Simulation summary

Compound, Case, Theory, CBM depth below vacuum [eV]
ZrSnS4, atomically thin sheet, DFT (r2SCAN), 6.24